crystal	case	functional	remark	result
an O vacancy with added N near the interface of amorphous HfO2 on amorphous SiO2	2.0 Å into the amorphous HfO2 from interface 1	HISS	one site in one model; the passivant doesn't stay bonded at the defect; the defect moves or rebonds away from this site; a nearby site is lower; a lower state of another sort isn't counted; includes a wider rearrangement of the stack; an unsure charge correction; the same calculation in HSE06 missed its lab check	transition level above valence band of amorphous HfO2 (+5/+4) 1.20 eV
interstitial H in the near-interface region of the HfO<sub>2</sub>/In-terminated InAs(001) system	4.7 Å into the amorphous HfO2 from interface 2, the lower cation-terminated (001) face of InAs against HfO2, bonded to 1 O at charge +1, bonded to 2 Hf at charge -1	HSE06	one site in one model; one charge is only metastable; this method missed its lab check	transition level above valence band of amorphous HfO2 (+1/-1) 3.56 eV; transition level below conduction band of amorphous HfO2 (+1/-1) 2.00 eV; transition level above valence band of InAs (0/-1) -0.47 eV; transition level below conduction band of InAs (0/-1) 0.71 eV; transition level above valence band of amorphous HfO2 (0/-1) 1.89 eV; transition level below conduction band of amorphous HfO2 (0/-1) 3.66 eV
interstitial O near the interface of amorphous HfO2 on amorphous InGa3Zn2O8	2.5 Å into the amorphous HfO2 from interface 1, bonded to 2 Hf + 1 O at charge +2, bonded to 3 Hf + 1 Zn at charge -2	HSE06	one site in one model; a metastable level; the defect moves or rebonds away from this site; this method missed its lab check	transition level above valence band of amorphous HfO2 (0/-1) 2.29 eV; transition level below conduction band of amorphous HfO2 (0/-1) 3.27 eV
near-interfacial In_i defect in an a-HfO<sub>2</sub>/a-InGaZn<sub>4</sub>O<sub>7</sub> stack	depth of 0.4 Å in amorphous HfO<sub>2</sub> from interface 1, 4 O neighbor(s) in charge state +3, 3 O neighbor(s) in charge state +1	HSE06	one site in one model; one charge is only metastable; includes a wider rearrangement of the stack; the defect moves or rebonds away from this site; not converged with the cell's size; its depth differs with its charge; this method missed its lab check	transition level above valence band of amorphous HfO2 (+3/+1) 2.94 eV; transition level below conduction band of amorphous HfO2 (+3/+1) 2.61 eV
near-interfacial O_i defect in an a-HfO<sub>2</sub>/a-Al<sub>2</sub>O<sub>3</sub> stack	0.9 Å into the amorphous HfO2 from interface 1, bonded to 1 Hf + 1 O at charge +2, bonded to 2 Al + 1 Hf at charge -2	HISS	one site in one model; includes a wider rearrangement of the stack; not converged with the cell's size; its depth differs with its charge; the same calculation in HSE06 missed its lab check	transition level above valence band of amorphous HfO2 (0/-2) 2.13 eV
near-interfacial H_i defect in an a-La<sub>2</sub>O<sub>3</sub>/a-HfO<sub>2</sub> stack	depth of 1.2 Å in amorphous La<sub>2</sub>O<sub>3</sub> from interface 1, 1 O neighbor(s) in charge state +1, 3 La neighbor(s) in charge state -1	HSE06	one site in one model; a metastable level; includes a wider rearrangement of the stack; the H stays a proton, with its electrons on the stack's own atoms; not converged with the cell's size; this method missed its lab check	transition level above valence band of amorphous HfO2 (0/-1) 2.61 eV; transition level below conduction band of amorphous HfO2 (0/-1) 2.95 eV
interstitial H in the near-interface region of the HfO<sub>2</sub>/In-terminated InP(001) system	4.5 Å into the InP from interface 2, the lower cation-terminated (001) face of InP against HfO2, bonded to 1 H at charge +1, bonded to 1 In at charge -1	HSE06	one site in one model; one charge is only metastable; the defect moves or rebonds away from this site; its depth differs with its charge; this method missed its lab check	transition level above valence band of amorphous HfO2 (+1/-1) 3.60 eV; transition level below conduction band of amorphous HfO2 (+1/-1) 1.96 eV